{"compound": "a-Ta₂O₅ with an OH site density of 4.7 sites/nm²", "system": "reaction [C2H3O2]* + MoO2Cl2 → Cl* + [C2H3O2]MoO2Cl* at a full inhibitor layer of acetic acid (bound by AcOH + OH* → C2H3O2* + H2O; 3.9 per nm²), less one molecule per cell,, in-plane cell area 1.27 nm²", "method": "HSE06-D3(BJ)//r2SCAN+rVV10", "remark": "not checked against measurements; one patch of a glass that a learned potential made; the slab has a lower form", "transition-state energy relative to the separated reactants [eV]": -1.11, "activation barrier relative to the adsorbed state [eV]": 0.81}
{"compound": "bare tungsten(110)", "system": "reaction Mo(cht)(CO)3 → C10H7MoO3* + H* (by C-H scission; Mo(cht)(CO)3 = tricarbonyl(cycloheptatriene)molybdenum) at a full inhibitor layer of 3-hexyne (bound by hexyne → C6H9* + ½ H2; 3.4 per nm²), in-plane cell area 1.48 nm²", "method": "optB88-vdW//r2SCAN+rVV10", "remark": "not checked against measurements; the top may be a constrained point on the way into the layer", "transition-state energy relative to the separated reactants [eV]": 2.96, "shift of the transition-state energy by the inhibitor, inhibited less uninhibited surface, each at its best site [eV]": 7.67}